Computed values

An O atom (bonded to 1 In and 2 Ga; 3.99 Å from the defect) at an O vacancy holding two H (charge +2; as one H on metal and a hydroxyl; the missing O was bonded to 1 In and 2 Ga; nearest metals Ga at 1.8 Å, Ga at 1.9 Å, In at 2.5 Å, Ga at 3.2 Å and Ga at 3.6 Å) in amorphous In-Ga oxide (In:Ga = 1:5) was studied in LAK on r2SCAN geometries (remark: such values missed their lab check; a learned potential made the glass), where its ¹⁷O quadrupolar coupling constant C_Q equals 4.81 MHz.